First-principles data

transition-state theory on ωB97M-V//r2SCAN+rVV10 gives the reaction O-H* + HfCl4 → O-HfCl3* + HCl at a full inhibitor layer of methanethiol (bound by MeSH + OH* → CH3S* + H2O; 3.3 per nm²) on amorphous HfO2 with 6.7 OH per nm² (1.19 nm² cell, gas at 10 Pa) (remark: not checked against measurements; one patch of a glass that a learned potential made; with estimated vibrations) a base-10 logarithm of the per-site net rate in s⁻¹ at 150 °C, assuming no competing reactions of 4.2, a base-10 logarithm of the per-site net rate in s⁻¹ at 250 °C, assuming no competing reactions of 4.1 and a base-10 logarithm of the per-site net rate in s⁻¹ at 350 °C, assuming no competing reactions of 4.1.